Relaxed structures from a DFT study of these cases:
- an O vacancy with added F near the interface of orthorhombic HfO2(100) on amorphous SiO2
- an O vacancy near the interface of orthorhombic HfO2(100) on amorphous SiO2

They can include metastable forms and reference structures, such as a clean host or a free molecule. Learned potentials proposed many of the starting structures, and made any amorphous part.

A periodic cell (FHf50O174Si37, net moment 1 μB), relaxed in HSE06:
262
Lattice="11.2608 0 0 0.0512 11.2991 0 0 0 25.829" pbc="T T T"
O 9.647 7.978 0.006
O 11.163 10.214 0.048
O 6.72 1.068 0.142
O 2.87 6.01 0.151
O 4.938 7.64 0.216
O 7.24 8.854 0.234
O 9.276 1.916 0.291
O 0.33 6.764 0.325
O 4.867 4.15 0.409
O 2.441 10.919 0.377
Hf 2.391 1.826 0.927
Hf 9.069 4.126 0.935
Hf 1.084 4.954 0.93
Hf 3.545 9.302 1.092
Hf 11.245 8.569 1.206
Hf 5.874 2.79 1.34
Hf 4.614 5.872 1.281
Hf 6.808 10.676 1.258
Hf 10.417 0.605 1.431
Hf 8.19 7.391 1.386
O 4.216 1.605 1.768
O 10.848 3.743 1.848
O 8.755 10.715 1.75
O 6.547 6.2 1.877
O 1.856 8.422 1.89
O 0.932 1.094 2.436
O 7.66 3.344 2.407
O 1.981 3.391 2.387
O 5.313 10.056 2.402
O 3.199 5.573 2.645
O 8.848 5.605 2.57
O 4.166 7.882 2.649
O 9.867 7.91 2.551
O 6.462 1.026 2.71
O 10.976 10.192 2.687
O 0.724 6.137 2.947
O 7.461 8.667 2.924
O 5.282 4 3.013
O 3.017 10.666 2.993
O 9.765 1.659 3.086
Hf 4.591 0.503 3.579
Hf 0.228 2.844 3.601
Hf 7.032 5.105 3.62
Hf 2.429 7.304 3.605
Hf 9.197 9.673 3.721
Hf 3.372 4.014 3.947
Hf 7.92 1.855 4.005
Hf 10.279 6.275 4.001
Hf 5.639 8.559 3.971
Hf 1.265 10.847 3.965
O 3.4 1.911 4.386
O 10.262 4.239 4.52
O 5.791 6.453 4.494
O 1.286 8.764 4.495
O 8.136 11.167 4.509
O 0.506 1.287 4.996
O 9.615 8.082 5.025
O 5.071 10.314 5.003
O 7.267 3.597 5.067
O 2.736 5.811 5.114
O 1.624 3.546 5.191
O 8.406 5.873 5.229
O 10.687 10.346 5.244
O 6.159 1.339 5.283
O 3.964 8.039 5.261
O 7.178 8.967 5.487
O 4.46 4.084 5.658
O 0.185 6.509 5.721
O 2.453 11.036 5.713
O 9.141 2.074 5.753
Hf 2.312 1.794 6.235
Hf 4.509 6.186 6.224
Hf 0.124 8.622 6.235
Hf 6.856 10.906 6.237
Hf 9.031 4.106 6.293
Hf 8.212 7.548 6.532
Hf 10.332 0.648 6.574
Hf 3.645 9.621 6.604
Hf 5.846 2.908 6.665
Hf 1.343 5.109 6.656
F 6.202 7.252 6.914
O 1.91 8.512 7.133
O 4.12 1.718 7.15
O 10.848 4.018 7.191
O 6.005 5.03 7.183
O 8.671 10.828 7.155
O 0.839 1.16 7.555
O 9.934 7.946 7.625
O 5.426 10.185 7.579
O 3.155 5.607 7.714
O 7.744 3.356 7.812
O 8.568 5.791 7.82
O 11.037 10.197 7.788
O 6.512 1.159 7.932
O 1.961 3.382 7.917
O 4.163 8.015 7.941
O 7.591 8.643 8.323
O 9.784 1.678 8.446
O 0.762 6.226 8.353
O 3.087 10.8 8.356
O 5.246 3.723 8.571
Hf 4.733 0.649 8.908
Hf 0.166 2.856 8.921
Hf 2.479 7.407 8.891
Hf 9.246 9.747 8.856
Hf 6.959 5.099 9.019
Hf 1.246 10.8 9.123
Hf 10.155 6.391 9.164
Hf 5.724 8.661 9.206
Hf 7.929 1.889 9.344
Hf 3.329 4.019 9.388
O 5.719 6.552 9.615
O 1.226 8.757 9.658
O 10.251 4.322 9.804
O 3.524 1.946 9.982
O 8.271 11.204 9.968
O 0.685 1.23 10.081
O 9.58 8.146 10.207
O 5.203 10.421 10.157
O 2.722 5.827 10.274
O 8.418 5.936 10.42
O 10.703 10.36 10.35
O 7.296 3.674 10.465
O 6.173 1.439 10.599
O 1.612 3.549 10.615
O 3.91 8.155 10.56
O 6.971 8.891 10.95
O 4.649 4.291 11.042
O 11.259 6.537 10.99
O 2.296 10.805 11.117
O 9.147 2.193 11.155
Hf 4.471 6.379 11.427
Hf 0.125 8.637 11.415
Hf 2.192 1.528 11.502
Hf 9.045 4.249 11.518
Hf 6.713 10.898 11.622
Hf 9.947 0.396 11.681
Hf 8.217 7.538 11.828
Hf 1.246 5.285 11.859
Hf 5.902 3.021 12.108
O 6.385 6.335 12.137
O 1.808 8.175 12.277
Hf 3.344 9.426 12.288
O 10.853 3.982 12.504
O 0.308 1.473 12.591
O 8.436 11.015 12.568
O 3.039 5.79 12.827
O 9.886 8.149 12.867
O 10.974 10.277 12.923
O 3.488 1.024 12.953
O 8.777 5.778 12.988
O 5.158 10.348 13.02
O 6.101 1.24 13.107
O 1.922 3.272 13.248
O 7.476 3.773 13.22
O 4.625 7.697 13.166
Si 0.317 2.858 13.396
O 7.293 8.229 13.541
O 4.562 3.413 13.581
Si 6.106 7.189 13.561
Si 4.797 0.495 13.75
O 0.833 5.836 13.778
Si 10.332 9.24 14.006
Si 7.815 5.122 14.138
O 2.731 9.821 14.16
Si 2.314 6.1 14.319
Si 3.185 3.489 14.373
O 6.475 5.967 14.599
O 11.015 2.669 14.847
O 0.338 8.685 14.822
O 9.199 9.576 15.11
O 2.913 4.86 15.171
O 2.573 7.412 15.196
Si 1.909 8.894 15.172
O 4.772 0.648 15.378
O 2.865 2.321 15.451
O 8.691 4.963 15.48
O 0.389 0.284 15.955
Si 11.038 1.752 16.174
Si 4.106 1.8 16.34
O 9.497 7.334 16.436
O 5.043 3.131 16.505
O 9.485 1.556 16.568
Si 9.202 8.922 16.606
Si 9.396 5.752 16.716
O 1.827 9.51 16.687
O 10.791 5 17.047
Si 0.588 10.449 17.128
O 0.56 2.616 17.291
O 7.475 3.065 17.274
O 7.779 9.134 17.403
O 10.442 9.649 17.374
Si 6.02 3.572 17.714
O 3.683 1.368 17.848
Si 8.665 2.152 17.819
Si 11.052 3.787 18.101
O 6.079 5.144 18.118
O 8.617 5.551 18.1
O 0.903 11.287 18.479
O 8.029 0.933 18.648
O 9.699 3.071 18.669
Si 7.061 8.894 18.865
O 5.547 2.745 19.014
Si 7.315 5.792 18.984
O 5.448 9.04 19.147
Si 4.246 1.842 19.311
O 0.664 4.286 19.335
O 7.29 7.362 19.266
O 1.254 6.864 19.655
O 7.774 9.921 19.888
Si 0.33 10.91 19.94
Si 8.418 0.072 19.951
O 0.539 9.331 20.033
O 10.043 11.232 20.041
O 4.71 0.543 20.122
O 3.283 2.658 20.344
O 7.448 5.053 20.405
Si 1.152 5.407 20.352
O 3.07 8.687 20.363
Si 1.536 8.198 20.531
Si 4.672 8.764 20.567
O 2.627 5.09 20.891
O 0.996 0.425 21.114
O 7.97 0.896 21.238
O 5.069 4.344 21.186
O 5.18 7.419 21.315
Si 3.557 3.893 21.392
O 0.182 5.497 21.649
Si 4.681 0.169 21.698
Si 6.566 4.611 21.68
O 5.038 9.896 21.668
O 1.063 7.917 22.057
O 7.204 3.256 22.254
O 3.259 0.436 22.351
Si 7.231 1.661 22.412
Si 1.686 0.647 22.538
O 5.747 1.043 22.536
O 6.479 5.766 22.815
Si 0.446 6.609 22.804
Si 5.448 7.018 22.863
O 3.35 3.656 22.985
O 1.375 2.122 23.126
O 4.071 6.691 23.622
O 1.231 10.868 23.647
O 10.348 6.764 23.655
O 6.15 8.222 23.713
O 8.092 1.401 23.761
O 1.603 6.219 23.842
Si 2.496 2.838 24.095
Si 2.816 6.957 24.641
O 3.302 1.736 24.93
O 2.652 8.479 25.148
Si 10.142 6.435 25.243
Si 5.857 8.679 25.216
Si 1.137 11.054 25.23
Si 7.909 1.917 25.253
O 1.859 3.567 25.454
O 10.629 4.786 25.486
O 7.409 3.412 25.607
O 5.187 10.097 25.62
O 0.575 1.221 25.743
O 8.596 5.892 25.791

A periodic cell (FHf50O174Si37, charge -1), relaxed in HSE06:
262
Lattice="11.2608 0 0 0.0512 11.2991 0 0 0 25.829" pbc="T T T"
O 9.65 7.953 0.005
O 11.166 10.204 0.021
O 6.716 1.06 0.149
O 2.88 5.991 0.153
O 4.943 7.618 0.209
O 9.275 1.888 0.284
O 0.35 6.748 0.313
O 7.242 8.827 0.272
O 4.866 4.12 0.421
O 2.447 10.904 0.381
Hf 2.409 1.815 0.95
Hf 9.073 4.096 0.954
Hf 1.094 4.941 0.961
Hf 3.556 9.293 1.106
Hf 11.264 8.558 1.18
Hf 4.626 5.852 1.287
Hf 6.811 10.671 1.262
Hf 10.424 0.597 1.436
Hf 5.874 2.767 1.363
Hf 8.204 7.356 1.404
O 4.229 1.569 1.78
O 10.867 3.669 1.832
O 8.758 10.688 1.752
O 6.568 6.153 1.853
O 1.862 8.411 1.893
O 0.954 1.072 2.434
O 7.673 3.287 2.415
O 2.014 3.375 2.419
O 5.325 10.021 2.385
O 9.904 7.884 2.541
O 8.866 5.567 2.558
O 4.166 7.859 2.629
O 11.007 10.173 2.649
O 6.458 0.984 2.736
O 3.22 5.55 2.654
O 0.736 6.096 2.925
O 5.295 3.975 3.018
O 7.496 8.598 3.002
O 3.033 10.645 3.004
O 9.768 1.585 3.111
Hf 4.615 0.464 3.634
Hf 0.262 2.825 3.603
Hf 7.034 5.05 3.623
Hf 2.438 7.285 3.613
Hf 9.253 9.65 3.708
Hf 3.423 4.034 4.009
Hf 10.292 6.263 3.992
Hf 5.647 8.524 3.96
Hf 1.269 10.818 3.959
Hf 7.905 1.737 4.066
O 3.513 1.947 4.442
O 5.8 6.461 4.435
O 10.332 4.223 4.498
O 1.26 8.736 4.505
O 8.056 10.981 4.553
O 0.548 1.279 4.988
O 7.277 3.525 5.043
O 9.529 8.054 5.029
O 5.08 10.258 4.986
O 2.734 5.786 5.104
O 1.683 3.528 5.199
O 8.457 5.769 5.152
O 3.919 8.014 5.204
O 10.708 10.335 5.223
O 6.205 1.239 5.384
O 9.187 2.032 5.712
O 4.624 4.204 5.707
O 0.154 6.508 5.72
O 2.476 11.065 5.676
O 6.888 8.674 5.764
Hf 4.548 6.283 6.248
Hf 2.321 1.808 6.26
Hf 9.096 4.034 6.277
Hf 0.053 8.596 6.261
Hf 6.886 10.72 6.446
Hf 8.095 7.252 6.517
Hf 3.59 9.62 6.547
Hf 10.404 0.676 6.574
Hf 5.85 2.848 6.66
Hf 1.357 5.117 6.656
O 6.398 5.973 6.96
O 10.939 3.921 7.126
O 1.904 8.477 7.11
O 8.794 10.966 7.098
O 4.108 1.764 7.181
O 5.185 10.322 7.546
O 0.875 1.169 7.587
O 9.732 8.008 7.612
O 7.615 3.415 7.705
O 8.857 5.581 7.743
O 3.137 5.662 7.677
O 4.308 7.947 7.802
O 11.057 10.184 7.772
O 1.999 3.416 7.922
O 6.498 1.144 8.013
O 0.735 6.278 8.319
O 7.298 9.576 8.272
O 9.763 1.799 8.425
O 5.238 3.913 8.431
O 3.012 10.78 8.355
F 7.421 7.343 8.604
Hf 9.207 9.837 8.829
Hf 4.683 0.634 8.913
Hf 0.194 2.905 8.936
Hf 6.902 5.23 8.869
Hf 2.521 7.42 8.852
Hf 1.217 10.814 9.15
Hf 10.142 6.436 9.158
Hf 5.719 8.694 9.242
Hf 7.902 1.962 9.346
Hf 3.43 4.04 9.343
O 5.491 6.465 9.648
O 1.215 8.743 9.642
O 10.299 4.365 9.825
O 3.502 1.965 9.967
O 8.301 0.024 10.055
O 0.643 1.259 10.088
O 2.682 5.839 10.241
O 9.533 8.206 10.18
O 5.159 10.44 10.201
O 10.691 10.386 10.345
O 7.262 3.741 10.389
O 8.407 5.953 10.393
O 3.859 8.2 10.505
O 6.167 1.472 10.632
O 1.6 3.557 10.623
O 6.963 8.914 10.925
O 11.23 6.582 10.994
O 4.589 4.277 11.082
O 2.269 10.842 11.11
O 9.1 2.255 11.172
Hf 4.417 6.393 11.412
Hf 0.113 8.668 11.395
Hf 2.158 1.585 11.49
Hf 9.01 4.289 11.481
Hf 6.703 10.947 11.64
Hf 9.889 0.433 11.658
Hf 1.205 5.289 11.821
Hf 8.212 7.556 11.8
Hf 5.884 3.055 12.089
O 6.353 6.372 12.109
O 1.793 8.235 12.282
Hf 3.329 9.477 12.264
O 10.812 4.013 12.507
O 0.269 1.504 12.582
O 8.407 11.054 12.614
O 2.982 5.805 12.812
O 3.46 1.054 12.944
O 9.867 8.18 12.853
O 10.941 10.318 12.906
O 8.752 5.819 12.973
O 5.144 10.385 13.028
O 6.079 1.28 13.121
O 4.594 7.739 13.133
O 7.444 3.819 13.205
O 1.888 3.29 13.25
Si 0.278 2.886 13.386
Si 6.08 7.235 13.52
O 7.268 8.273 13.503
O 4.543 3.432 13.601
Si 4.769 0.535 13.745
O 0.779 5.864 13.756
Si 10.305 9.279 13.982
Si 7.783 5.167 14.113
O 2.722 9.862 14.153
Si 2.258 6.123 14.294
Si 3.154 3.519 14.364
O 6.451 6.023 14.577
O 10.989 2.693 14.846
O 0.311 8.738 14.813
Si 1.889 8.926 15.143
O 9.176 9.597 15.103
O 2.864 4.891 15.159
O 2.534 7.437 15.168
O 4.741 0.68 15.379
O 2.835 2.362 15.462
O 8.654 4.995 15.464
O 0.375 0.304 15.953
Si 11.023 1.772 16.164
Si 4.08 1.832 16.334
O 9.489 7.351 16.432
O 5.025 3.157 16.515
O 9.473 1.57 16.574
Si 9.193 8.94 16.592
Si 9.376 5.768 16.695
O 1.815 9.526 16.672
O 10.769 5.01 17.029
Si 0.578 10.462 17.115
O 0.544 2.629 17.288
O 7.463 3.081 17.282
O 7.769 9.144 17.399
O 10.429 9.667 17.37
Si 6.007 3.587 17.717
O 3.665 1.394 17.847
Si 8.657 2.17 17.823
Si 11.04 3.806 18.089
O 6.066 5.159 18.127
O 8.603 5.566 18.085
O 0.9 11.29 18.474
O 8.025 0.953 18.659
O 9.69 3.093 18.672
Si 7.058 8.902 18.86
O 5.54 2.756 19.02
Si 7.31 5.803 18.98
O 5.445 9.042 19.152
Si 4.239 1.85 19.308
O 0.662 4.309 19.316
O 7.291 7.372 19.27
O 1.27 6.874 19.662
Si 8.418 0.079 19.95
O 7.77 9.931 19.883
Si 0.332 10.918 19.937
O 0.551 9.341 20.043
O 10.043 11.23 20.036
O 4.705 0.542 20.107
Si 1.16 5.412 20.349
O 3.284 2.656 20.358
O 7.447 5.06 20.4
O 3.076 8.691 20.39
Si 1.54 8.205 20.546
Si 4.681 8.768 20.578
O 2.631 5.084 20.891
O 0.988 0.44 21.114
O 7.976 0.889 21.248
O 5.072 4.344 21.198
O 5.196 7.427 21.326
Si 3.559 3.891 21.406
O 0.188 5.496 21.643
Si 4.68 0.178 21.686
Si 6.573 4.613 21.677
O 5.055 9.908 21.669
O 1.052 7.918 22.065
O 7.223 3.259 22.242
O 3.256 0.436 22.335
Si 7.231 1.665 22.41
Si 1.686 0.655 22.539
O 5.739 1.066 22.518
O 6.494 5.764 22.814
Si 0.453 6.598 22.81
Si 5.463 7.016 22.873
O 3.355 3.654 22.998
O 1.381 2.128 23.131
O 4.084 6.684 23.624
O 1.241 10.872 23.644
O 10.356 6.734 23.66
O 6.174 8.212 23.725
O 8.077 1.394 23.764
O 1.624 6.207 23.83
Si 2.503 2.832 24.113
Si 2.827 6.944 24.649
O 3.306 1.717 24.932
O 2.656 8.465 25.15
Si 5.871 8.659 25.232
Si 1.147 11.052 25.232
Si 7.904 1.907 25.26
Si 10.151 6.409 25.253
O 1.876 3.558 25.472
O 10.641 4.767 25.508
O 7.414 3.402 25.611
O 5.202 10.082 25.613
O 0.587 1.216 25.749
O 8.606 5.867 25.794

A periodic cell (FHf50O174Si37, charge -1), relaxed in HSE06:
262
Lattice="11.2608 0 0 0.0512 11.2991 0 0 0 25.829" pbc="T T T"
O 9.646 7.982 0.022
O 6.7 1.081 0.129
O 2.881 6.013 0.135
O 11.156 10.201 0.071
O 4.95 7.623 0.199
O 7.236 8.861 0.244
O 9.267 1.899 0.297
O 0.347 6.791 0.327
O 4.844 4.128 0.404
O 2.433 10.918 0.386
Hf 9.088 4.125 0.934
Hf 2.376 1.828 0.956
Hf 1.099 4.984 0.965
Hf 3.537 9.304 1.072
Hf 5.861 2.781 1.342
Hf 4.615 5.857 1.275
Hf 11.213 8.577 1.263
Hf 6.793 10.698 1.254
Hf 8.177 7.377 1.38
Hf 10.385 0.576 1.474
O 4.207 1.581 1.78
O 10.88 3.741 1.845
O 6.561 6.142 1.82
O 8.71 10.709 1.768
O 1.849 8.448 1.887
O 0.933 1.074 2.447
O 7.654 3.342 2.387
O 2.013 3.377 2.433
O 5.295 10.052 2.386
O 8.863 5.58 2.545
O 3.188 5.56 2.628
O 4.154 7.872 2.609
O 9.815 7.908 2.571
O 6.449 1.032 2.717
O 10.932 10.19 2.725
O 0.717 6.14 2.907
O 5.282 3.981 3.008
O 7.395 8.58 2.961
O 3.012 10.67 3.033
O 9.775 1.698 3.079
Hf 4.592 0.494 3.602
Hf 0.261 2.829 3.599
Hf 7.036 5.09 3.605
Hf 2.409 7.302 3.613
Hf 5.569 8.508 3.936
Hf 9.086 9.573 3.877
Hf 7.934 1.879 3.997
Hf 3.429 4.05 4
Hf 10.284 6.249 3.996
Hf 1.233 10.803 3.972
O 3.492 1.958 4.446
O 5.725 6.437 4.369
O 10.3 4.218 4.52
O 1.208 8.741 4.48
O 8.175 11.254 4.507
O 0.514 1.256 5.001
O 9.688 7.949 5.035
O 5.154 10.267 5.008
O 7.274 3.591 5.056
O 2.768 5.774 5.091
O 3.758 8.063 5.147
O 1.673 3.516 5.208
O 8.404 5.833 5.162
O 6.153 1.332 5.302
O 10.645 10.309 5.308
O 7.675 9.147 5.467
O 4.643 4.235 5.715
O 0.243 6.465 5.706
O 2.507 11.032 5.694
O 9.155 2.08 5.761
Hf 2.313 1.768 6.245
Hf 4.572 6.33 6.235
F 5.881 8.041 6.154
Hf 6.901 10.922 6.237
Hf 9.073 4.106 6.283
Hf 0.082 8.566 6.255
Hf 8.029 7.421 6.549
Hf 10.319 0.646 6.593
Hf 1.39 5.091 6.64
Hf 3.671 9.616 6.592
Hf 5.848 2.903 6.658
O 6.415 5.969 7.082
O 1.916 8.543 7.137
O 4.12 1.747 7.171
O 10.909 3.969 7.169
O 8.649 10.93 7.261
O 0.839 1.132 7.562
O 9.829 7.953 7.614
O 5.432 10.234 7.612
O 7.646 3.422 7.723
O 3.166 5.648 7.673
O 8.767 5.687 7.803
O 11 10.173 7.817
O 2.002 3.373 7.92
O 4.213 7.968 7.896
O 6.502 1.19 7.955
O 0.768 6.252 8.326
O 7.482 8.54 8.285
O 3.087 10.786 8.345
O 9.771 1.764 8.444
O 5.25 3.894 8.454
Hf 9.206 9.711 8.844
Hf 4.733 0.648 8.908
Hf 0.196 2.881 8.92
Hf 6.931 5.182 8.891
Hf 2.481 7.398 8.86
Hf 10.172 6.409 9.15
Hf 1.234 10.784 9.113
Hf 7.919 1.917 9.322
Hf 3.426 4.018 9.331
Hf 5.674 8.687 9.264
O 5.689 6.586 9.664
O 1.218 8.741 9.655
O 10.297 4.346 9.819
O 3.537 1.953 9.979
O 8.265 11.223 9.983
O 0.669 1.221 10.069
O 2.734 5.816 10.239
O 9.566 8.146 10.211
O 5.157 10.446 10.217
O 10.677 10.35 10.334
O 7.292 3.695 10.4
O 8.394 5.955 10.37
O 3.883 8.177 10.545
O 6.179 1.454 10.606
O 1.613 3.535 10.609
O 6.981 8.924 10.935
O 4.65 4.298 11.046
O 11.277 6.556 10.993
O 9.127 2.21 11.145
O 2.272 10.811 11.098
Hf 4.46 6.386 11.414
Hf 0.129 8.646 11.412
Hf 2.176 1.547 11.477
Hf 9.026 4.265 11.464
Hf 9.929 0.408 11.649
Hf 6.717 10.932 11.636
Hf 1.239 5.261 11.821
Hf 8.21 7.539 11.806
Hf 5.906 3.039 12.072
O 6.378 6.343 12.136
O 1.81 8.224 12.297
Hf 3.342 9.47 12.279
O 10.827 3.987 12.494
O 0.288 1.48 12.575
O 8.434 11.051 12.589
O 3.013 5.799 12.802
O 3.462 1.001 12.941
O 9.872 8.163 12.859
O 10.961 10.296 12.909
O 8.773 5.79 12.956
O 5.167 10.356 13.044
O 6.082 1.262 13.103
O 1.903 3.271 13.238
O 7.464 3.79 13.201
O 4.616 7.707 13.156
Si 0.293 2.864 13.378
Si 6.1 7.205 13.548
O 7.285 8.246 13.521
O 4.545 3.406 13.563
Si 4.782 0.51 13.744
O 0.811 5.834 13.751
Si 10.316 9.262 13.988
Si 7.812 5.139 14.108
O 2.733 9.843 14.168
Si 3.17 3.499 14.35
Si 2.287 6.11 14.288
O 6.482 5.989 14.594
O 11.008 2.674 14.838
O 0.321 8.716 14.817
O 2.9 4.875 15.144
O 9.188 9.595 15.102
O 2.543 7.418 15.176
Si 1.897 8.908 15.155
O 4.756 0.67 15.376
O 2.848 2.344 15.447
O 8.695 4.976 15.451
O 0.385 0.298 15.961
Si 11.033 1.766 16.167
Si 4.089 1.82 16.331
O 9.493 7.347 16.426
O 5.031 3.146 16.503
O 9.48 1.57 16.572
Si 9.199 8.937 16.592
Si 9.388 5.763 16.692
O 1.816 9.513 16.682
O 10.782 5.016 17.041
Si 0.584 10.457 17.126
O 0.551 2.632 17.288
O 7.465 3.075 17.278
O 7.774 9.144 17.392
O 10.433 9.662 17.372
Si 6.007 3.582 17.71
O 3.666 1.391 17.844
Si 8.661 2.167 17.82
Si 11.045 3.805 18.096
O 6.062 5.156 18.11
O 8.598 5.56 18.071
O 0.903 11.291 18.481
O 8.028 0.95 18.655
O 9.693 3.091 18.669
Si 7.062 8.902 18.854
O 5.535 2.756 19.014
Si 7.305 5.8 18.966
O 5.45 9.053 19.142
Si 4.231 1.855 19.309
O 0.658 4.305 19.33
O 7.287 7.369 19.254
O 1.27 6.874 19.655
O 7.78 9.925 19.878
Si 0.332 10.918 19.945
Si 8.418 0.078 19.951
O 0.542 9.339 20.032
O 10.044 11.24 20.039
O 4.689 0.55 20.116
O 3.275 2.667 20.352
O 7.438 5.055 20.384
Si 1.151 5.419 20.355
O 3.077 8.7 20.365
Si 1.543 8.209 20.533
Si 4.68 8.777 20.566
O 2.619 5.09 20.903
O 0.986 0.428 21.13
O 7.963 0.885 21.246
O 5.062 4.348 21.197
O 5.195 7.434 21.308
Si 3.55 3.895 21.41
O 0.173 5.52 21.644
Si 4.668 0.181 21.696
Si 6.567 4.615 21.668
O 5.048 9.912 21.663
O 1.066 7.932 22.056
O 7.214 3.259 22.231
O 3.246 0.428 22.355
Si 7.226 1.667 22.412
O 5.733 1.067 22.522
Si 1.675 0.651 22.56
O 6.497 5.774 22.797
Si 0.451 6.623 22.808
Si 5.463 7.025 22.858
O 3.345 3.652 23
O 1.371 2.13 23.138
O 4.083 6.685 23.601
O 10.36 6.782 23.663
O 6.165 8.224 23.709
O 1.214 10.877 23.667
O 8.081 1.407 23.76
O 1.62 6.223 23.824
Si 2.49 2.84 24.122
Si 2.832 6.958 24.629
O 3.288 1.725 24.943
O 2.681 8.483 25.122
Si 5.862 8.676 25.216
Si 7.905 1.923 25.258
Si 10.16 6.449 25.256
Si 1.118 11.058 25.257
O 1.863 3.57 25.48
O 10.654 4.804 25.498
O 7.417 3.421 25.598
O 5.179 10.093 25.598
O 0.558 1.22 25.77
O 8.612 5.89 25.775
